Calculated properties

crystal & symmetry & case & method & result \\
\hline
Au4Sn & I4/m & - & r²SCAN & lattice constant a 6.707 Å; lattice constant c 4.138 Å; density 16.18 g/cm³; mean distance to the nearest neighbour 2.942 Å \\
barium titanium sulfide BaTiS₄ & C2/c & - & r²SCAN & lattice constant a 7.037 Å; lattice constant b 16.82 Å; lattice constant c 5.699 Å; density 3.103 g/cm³; mean distance to the nearest neighbour 2.328 Å; β of the conventional cell 95.76 ° \\
tantalum niobium vanadium oxide TaNb₂VO₁₀ & Cm & - & r²SCAN & lattice constant a 7.624 Å; lattice constant b 7.509 Å; lattice constant c 6.867 Å; density 5.179 g/cm³; mean distance to the nearest neighbour 1.853 Å; β of the conventional cell 109.6 ° \\
W₂NbS₃Te₃ & Cm & (100) biaxial strain, ε = -1.2% & r2SCAN+D3(BJ) & lattice constant a 13.61 Å; lattice constant b 3.375 Å; lattice constant c 10.33 Å; density 7.770 g/cm³; mean distance to the nearest neighbour 2.503 Å; shortest distance from S to its first shell of neighbours 2.379 Å \\
strontium hafnium platinum oxide Sr₂HfPtO₆ & Fm3̄m & P = 5 GPa & HSE06 & lattice constant a 7.962 Å; density 8.486 g/cm³; mean distance to the nearest neighbour 2.141 Å; shortest distance from O to its first shell of neighbours 1.967 Å; longest distance from O to its first shell of neighbours 2.014 Å; change in volume -2.445 % \\
Si5Ge6C & P3m1 & - & r²SCAN & lattice constant a 3.829 Å; lattice constant c 18.78 Å; density 4.096 g/cm³; mean distance to the nearest neighbour 2.295 Å; shortest distance from C to its first shell of neighbours 2.005 Å; longest distance from C to its first shell of neighbours 2.005 Å \\
ZnBH5 & C2/c & - & HSE06 & lattice constant a 6.297 Å; lattice constant b 7.031 Å; lattice constant c 6.035 Å; density 2.259 g/cm³; mean distance to the nearest neighbour 1.351 Å; β of the conventional cell 116.6 ° \\
ordered Mg₀.₂₅Hg₀.₇₅S₀.₆₂₅Se₀.₃₇₅ & P3m1 & - & r²SCAN & lattice constant a 4.225 Å; lattice constant c 27.45 Å; density 6.454 g/cm³; mean distance to the nearest neighbour 2.551 Å; shortest distance from Se to its first shell of neighbours 2.564 Å; longest distance from Se to its first shell of neighbours 2.678 Å \\